We ran HSE06 on the Sc3PdNi2 (110) surface [P4/mmm] (slab thickness = 4.5 Å) (remark: doubtful: it includes the strain energy of another functional's geometry) and found that its surface energy is 1.24 J/m2.